BaTiO3/NaTa0.75Nb0.25O3 on BaTiO3(001) / a dielectric-dependent hybrid + spin-orbit coupling / valence band offset of BaTiO<sub>3</sub> with respect to NaTa<sub>0.75</sub>Nb<sub>0.25</sub>O<sub>3</sub> 0.305 eV / calculated band gap E<sub>g</sub> of BaTiO<sub>3</sub> 3.187 eV / calculated band gap E<sub>g</sub> of NaTa<sub>0.75</sub>Nb<sub>0.25</sub>O<sub>3</sub> 3.656 eV
Sb(0001) on ZnF2(110) (rutile structure) / r2SCAN+rVV10 with HSE06 band edges / n-type barrier height 0.93 eV
PtGe2 on ZnO(10-10) / r2SCAN with HSE06 band edges (remark: this method failed its lab check) / n-type barrier height 0.22 eV / p-type barrier height 2.28 eV
monolayer HfSe2 on Ti(11-20) / r2SCAN+rVV10 with HSE06 band edges (remark: the sheet didn't stay whole; this method failed a lab check: a barrier's change between two contacts, against spectra) / n-type barrier height 0.391 eV / p-type barrier height 0.745 eV
C2/m Hf<sub>2</sub>Te(001) contact to Cmcm indium phosphate (001) / r2SCAN+rVV10 with HSE06 band edges (remark: this method failed a lab check: a barrier's change between two metals on one substrate) / n-type barrier height 2.08 eV / p-type barrier height 2.45 eV
R-3c AlF3(01-12) on Fm-3m ZrO2(110) / r2SCAN+rVV10 with HSE06 band edges / valence band offset of AlF<sub>3</sub> with respect to ZrO<sub>2</sub> -7.62 eV / conduction band offset of AlF<sub>3</sub> with respect to ZrO<sub>2</sub> -1.87 eV
P-31c Ti6O(0001) on Fd-3m C(111) / r2SCAN+rVV10 / d<sub>min</sub> (film–substrate) 2.08 Å
Pd<sub>2</sub>Ge/zinc telluride (001) Schottky contact / r2SCAN with HSE06 band edges (remark: this method failed a lab check: a barrier's change between two contacts on one III–V crystal; this method failed a lab check: a barrier's change between two nitrides or other such compounds on Si or Ge) / n-type barrier height 1.24 eV / p-type barrier height 0.72 eV
Ta<sub>2</sub>Se/zinc selenide (001) Schottky contact / DFT-r2SCAN / interfacial energy 0.12 J/m^2
Hg<sub>0.1875</sub>Zn<sub>0.8125</sub>S<sub>0.75</sub>Te<sub>0.25</sub>/gallium arsenide interface, pseudomorphic on GaAs(110) / HSE06 + spin-orbit coupling / valence band offset of Hg<sub>0.1875</sub>Zn<sub>0.8125</sub>S<sub>0.75</sub>Te<sub>0.25</sub> with respect to GaAs -0.663 eV / calculated band gap E<sub>g</sub> of Hg<sub>0.1875</sub>Zn<sub>0.8125</sub>S<sub>0.75</sub>Te<sub>0.25</sub> 1.710 eV / calculated band gap E<sub>g</sub> of GaAs 1.304 eV
Fm-3m Al(100) on Fm-3m CoO(100) / r2SCAN+rVV10 (remark: this method failed a lab check: work of separation) / interfacial work of separation 1.40 J/m^2
triiron silicide/6H-SiC(0001) Schottky contact / r2SCAN with HSE06 band edges (remark: this method failed its lab check) / n-type barrier height 0.88 eV / p-type barrier height 2.03 eV
P-6m2 WN(0001) on R-3c GaF3(0001) / r2SCAN+rVV10 (remark: this method failed a lab check: work of separation) / interfacial work of separation 1.94 J/m^2
Ta<sub>3</sub>Ni on top of amorphous alumina / DFT-r2SCAN (remark: a learned potential made the glass; this method failed a lab check: effective work function on HfO₂) / effective work function (EWF) 4.026 eV
Ge substituting for Ga or In at the TiN(001)/In<sub>0.5</sub>Ga<sub>0.5</sub>As(001) interface, 1.44×10¹⁴ per cm² / DFT-HSE06 (remark: an idealized interface; the same calculation in r2SCAN failed its lab check on Si and Ge) / energy change on moving the impurity from the main interface site to the In site in the bulk of In<sub>0.5</sub>Ga<sub>0.5</sub>As 0.46 eV / ΔE vs. main interface site (In site, In<sub>0.5</sub>Ga<sub>0.5</sub>As atomic layer 4) 0.14 eV / energy for Ga-site substitution in the second In<sub>0.5</sub>Ga<sub>0.5</sub>As atomic layer with respect to the main interfacial site 0.00 eV
P63/mmc Ti(0001) on Cmcm MgTi2O5(001) / r2SCAN+rVV10 (remark: this method failed a lab check: work of separation) / interfacial work of separation 3.42 J/m^2
I4/mcm Pt3Ge(112) on P21/c La2Si2O7(011) / r2SCAN+rVV10 (remark: this method failed a lab check: work of separation) / interfacial work of separation 1.32 J/m^2
P4/mmm NbRu(101)/Fm-3m strontium sulfide (100) interface / r2SCAN+rVV10 (remark: this method failed a lab check: work of separation) / interfacial work of separation 1.12 J/m^2
yttrium monosulfide/O-terminated diamond(100) Schottky contact / DFT-r2SCAN / interfacial energy -4.40 J/m^2
In<sub>x</sub>Al<sub>1−x</sub>N (x = 0.375)/Al<sub>x</sub>Ga<sub>1−x</sub>N (x = 0.875) interface, pseudomorphic on GaN(0001) / HSE06 + spin-orbit coupling / conduction band offset of Al<sub>0.875</sub>Ga<sub>0.125</sub>N with respect to In<sub>0.375</sub>Al<sub>0.625</sub>N 1.515 eV / calculated band gap E<sub>g</sub> of In<sub>0.375</sub>Al<sub>0.625</sub>N 2.795 eV / calculated band gap E<sub>g</sub> of Al<sub>0.875</sub>Ga<sub>0.125</sub>N 4.799 eV
Fm-3m tantalum carbide (100)/F-43m aluminum arsenide (110) interface / r2SCAN+rVV10 / d<sub>min</sub> (film–substrate) 2.22 Å / interface dipole (ID) -1.09 eV
Au(111) on Ti-ended Ti2AlN(0001) (211 MAX structure) / r2SCAN+rVV10 / vertical distance across the interface 2.15 Å
NiSi2 on Si(001), with segregated Y / r2SCAN with HSE06 band edges (remark: this method failed its lab check) / n-type barrier height -0.03 eV / p-type barrier height 1.15 eV
P-3m1 CaMg2N2(0001) on Cmcm CaPtO3(001) / r2SCAN+rVV10 / d<sub>min</sub> (film–substrate) 1.92 Å
Pm-3m FeNi<sub>3</sub>(110)/P2<sub>1</sub>/c hafnium oxide (10-1) interface / r2SCAN+rVV10 / d<sub>min</sub> (film–substrate) 1.80 Å / interface dipole (ID) 0.18 eV
β-Si<sub>3</sub>N<sub>4</sub>/silicon(111) interface / r2SCAN+rVV10 (remark: not checked against measurements) / out-of-plane optical permittivity ε<sub>∞</sub>,⊥ of the film 4.10
gold/β-Ga<sub>2</sub>O<sub>3</sub>(100) Schottky contact / DFT-r2SCAN / interfacial energy 1.43 J/m^2
gallium nitride channel with an amorphous Nb<sub>0.8</sub>Mg<sub>0.2</sub>O<sub>1.6</sub>N<sub>0.4</sub> dielectric / dielectric-dependent PBE0 (remark: a learned potential made the glass) / calculated insulator bandgap E<sub>g</sub> 4.015 eV
In2Se3-tet on GaS / HSE06 with r2SCAN's spin-orbit shift / calculated band gap E<sub>g</sub> of GaS 3.297 eV / calculated band gap E<sub>g</sub> of In<sub>2</sub>Se<sub>3</sub>-tet 1.504 eV
Pnnm FeSe2(010) on P-3m1 Ge2Sb2Te5(0001) / r2SCAN+rVV10 / interfacial work of separation 0.43 J/m^2 / d<sub>min</sub> (film–substrate) 2.92 Å / interface dipole (ID) 0.55 eV
Hf<sub>2</sub>Pd/c-BN(001) Schottky contact / DFT-r2SCAN / interfacial energy 2.33 J/m^2
hafnium digermanide/zinc selenide (110) Schottky contact / DFT-r2SCAN / interfacial energy 0.41 J/m^2